DFT results

Calculations on CdNa (space group Pmmn) (ε_[100] = -2.4%, uniaxial) with WC yield a D(E) averaged from about 0.2 eV below to about 0.2 eV above EF of 0.384 states/eV per atom, an E_strain of 2.421 meV per atom and a σ (uniaxial, tension positive) of -1.046 GPa.
With optB88-vdW, we obtain for PdNiSi2 (space group P21) (-1.5% uniaxial strain along [001]) a D(E) averaged from about 0.2 eV below to about 0.2 eV above EF of 0.314 states/eV per atom.
Calculations on ordered HfSSe0.5Te0.5 (space group P3m1) with PBE+D3(BJ) yield a D(E) averaged from about 0.2 eV below to about 0.2 eV above EF of 0.344 states/eV per atom.
With DFT (PBEsol), we obtain for BaGeCO (space group R3m) a D(E) averaged from about 0.2 eV below to about 0.2 eV above EF of 1.231 states/eV per atom and a mean Fermi velocity ⟨vF⟩ of 1.543 10⁵ m/s.
Calculations on Li6CSe (space group P-6m2) with DFT (PBEsol) yield a D(E) averaged from about 0.2 eV below to about 0.2 eV above EF of 0.107 states/eV per atom.
With rev-vdW-DF2, we obtain for a sheet of Zr2TaNbS4Se4 (+1.5% biaxial strain in its plane) (remark: doubtful) a D(E) averaged from about 0.2 eV below to about 0.2 eV above EF of 0.549 states/eV per atom.
Calculations on Nb3Zr5 (space group Pm) (keeping the Ti5Nb3 lattice) with DFT-LDA yield a D(E) averaged from about 0.2 eV below to about 0.2 eV above EF of 1.021 states/eV per atom.
With RPBE+SOC, we obtain for AlMo3Nb3Pt (space group R3) (ε_[0001] = +2%, uniaxial) a D(E) averaged from about 0.2 eV below to about 0.2 eV above EF of 1.226 states/eV per atom.
Calculations on C2In4Sn (space group R3m) ((0001)-plane biaxial strain: +3%) with vdW-DF-C09 yield a D(E) averaged from about 0.2 eV below to about 0.2 eV above EF of 0.333 states/eV per atom.
With WC, we obtain for AgAu (space group P-6m2) a D(E) averaged from about 0.2 eV below to about 0.2 eV above EF of 0.300 states/eV per atom.
Calculations on PtSi4Ti3 (space group Pm) (ε_[001] = -4.5%, uniaxial) with r2SCAN meta-GGA yield a D(E) averaged from about 0.2 eV below to about 0.2 eV above EF of 0.574 states/eV per atom, an E_strain of 9.268 meV per atom and a σ (uniaxial, tension positive) of -4.335 GPa.
With RPBE, we obtain for InNi2Sb (space group Immm) (at a pressure of 2 GPa) a D(E) averaged from about 0.2 eV below to about 0.2 eV above EF of 0.556 states/eV per atom and a mean Fermi velocity ⟨vF⟩ of 4.527 10⁵ m/s.
Calculations on Nd3Tl (space group Pm-3m) with r2SCAN meta-GGA yield a D(E) averaged from about 0.2 eV below to about 0.2 eV above EF of 2.019 states/eV per atom, a mean Fermi velocity ⟨vF⟩ of 1.425 10⁵ m/s, a spin polarization ratio near the Fermi energy of 68.34 % and a largest local magnetic moment (spin contribution) of 3.649 μ_B.
Calculations on BaO2PbS (space group P4/mmm) (at a pressure of 4.5 GPa) with RPBE (remark: doubtful) yield a D(E) averaged from about 0.2 eV below to about 0.2 eV above EF of 0.233 states/eV per atom.
With PBE+D3(BJ), we obtain for ReS4Zr (space group P-6m2) a D(E) averaged from about 0.2 eV below to about 0.2 eV above EF of 0.588 states/eV per atom.
With vdW-DF2, we obtain for Mo2Pt3Pd (space group Pmm2) (+2% biaxial strain in the (001) plane, other dimensions held) a D(E) averaged from about 0.2 eV below to about 0.2 eV above EF of 0.809 states/eV per atom, an E_strain of 19.31 meV per atom and a ⟨σ∥⟩ (tension positive) of 8.360 GPa.
Calculations on MoP (space group P-6m2) with TPSS yield a D(E) averaged from about 0.2 eV below to about 0.2 eV above EF of 0.384 states/eV per atom and a mean Fermi velocity ⟨vF⟩ of 6.299 10⁵ m/s.
Calculations on Co3Cu3Sn2 (space group Amm2) (-4.5% biaxial strain in the (001) plane, other dimensions held) with DFT (PBEsol) yield a D(E) averaged from about 0.2 eV below to about 0.2 eV above EF of 0.806 states/eV per atom, a spin polarization ratio near the Fermi energy of -29.91 %, a largest local magnetic moment (spin contribution) of 0.640 μ_B, an E_strain of 75.07 meV per atom and a ⟨σ∥⟩ (tension positive) of -23.18 GPa.
With rev-vdW-DF2, we obtain for GeReSe4 (space group P3m1) (at a pressure of 0.5 GPa) a D(E) averaged from about 0.2 eV below to about 0.2 eV above EF of 0.625 states/eV per atom, a spin polarization ratio near the Fermi energy of 55.66 % and a largest local magnetic moment (spin contribution) of 0.680 μ_B.
Calculations on NbRh (space group Pmma) with DFT (PBE) yield a D(E) averaged from about 0.2 eV below to about 0.2 eV above EF of 1.017 states/eV per atom and a mean Fermi velocity ⟨vF⟩ of 3.998 10⁵ m/s.
With DFT (PBE), we obtain for Ba2SbTaO6 (space group P4/mmm) a D(E) averaged from about 0.2 eV below to about 0.2 eV above EF of 0.107 states/eV per atom.
With DFT (PBE), we obtain for L12 AuPd3 a D(E) averaged from about 0.2 eV below to about 0.2 eV above EF of 1.290 states/eV per atom, a mean Fermi velocity ⟨vF⟩ of 2.844 10⁵ m/s, a G_Hill of 46.57 GPa, a modulus of elasticity (Hill average) of 127.5 GPa, a C11 of 196.7 GPa and a C12 of 144.3 GPa.
Calculations on Heusler Co2SnZr with vdW-DF-C09 (remark: doubtful: the smearing may have much effect on the result) yield a D(E) averaged from about 0.2 eV below to about 0.2 eV above EF of 0.582 states/eV per atom, a mean Fermi velocity ⟨vF⟩ of 2.422 10⁵ m/s, a spin polarization ratio near the Fermi energy of -11.66 % and a largest local magnetic moment (spin contribution) of 0.904 μ_B.
Calculations on CuInTe2 (space group R-3m) with DFT (PBEsol) yield a D(E) averaged from about 0.2 eV below to about 0.2 eV above EF of 0.608 states/eV per atom and a mean Fermi velocity ⟨vF⟩ of 6.485 10⁵ m/s.
Calculations on Ru (space group Fm-3m) with r2SCAN meta-GGA yield a D(E) averaged from about 0.2 eV below to about 0.2 eV above EF of 1.038 states/eV per atom, a mean Fermi velocity ⟨vF⟩ of 7.080 10⁵ m/s, a G_Hill of 200.4 GPa, a modulus of elasticity (Hill average) of 501.1 GPa, a C11 of 509.8 GPa and a C12 of 247.1 GPa. Measurements on Ru (P63/mmc) find a shear modulus of 172 GPa. Measurements on Ru (hcp, P63/mmc) find a Young's modulus of 432 GPa.
With DFT-LDA, we obtain for Fe2NiPt (space group Pmmm) ((010)-plane biaxial strain: +1.6%) a D(E) averaged from about 0.2 eV below to about 0.2 eV above EF of 0.751 states/eV per atom, a mean Fermi velocity ⟨vF⟩ of 3.383 10⁵ m/s, a spin polarization ratio near the Fermi energy of -34.02 % and a largest local magnetic moment (spin contribution) of 2.590 μ_B.
Calculations on MgPbS2 (space group P-6m2) with r2SCAN+rVV10 (remark: doubtful) yield a D(E) averaged from about 0.2 eV below to about 0.2 eV above EF of 0.112 states/eV per atom.
With WC, we obtain for NbNiSi (space group F-43m) (at a pressure of 4.5 GPa) a D(E) averaged from about 0.2 eV below to about 0.2 eV above EF of 0.868 states/eV per atom and a mean Fermi velocity ⟨vF⟩ of 3.326 10⁵ m/s.
Calculations on AgAu2Sb2 (space group I4/mmm) with r2SCAN+SOC yield a D(E) averaged from about 0.2 eV below to about 0.2 eV above EF of 0.457 states/eV per atom.
Calculations on ordered PdNiSi0.5Ge1.5 (space group Pm) ((001)-plane biaxial strain: +3%, cell clamped out of plane) with DFT (PBEsol) yield a D(E) averaged from about 0.2 eV below to about 0.2 eV above EF of 0.332 states/eV per atom, an E_strain of 25.00 meV per atom and a ⟨σ∥⟩ (tension positive) of 8.861 GPa.
Calculations on MAX-phase CGaTa2 (ε_[0001] = +1%, uniaxial) with AM05 yield a D(E) averaged from about 0.2 eV below to about 0.2 eV above EF of 0.372 states/eV per atom, an E_strain of 0.972 meV per atom and a σ (uniaxial, tension positive) of 2.256 GPa.
With DFT (PBE), we obtain for NbS3SeSn (space group P3m1) a D(E) averaged from about 0.2 eV below to about 0.2 eV above EF of 0.363 states/eV per atom.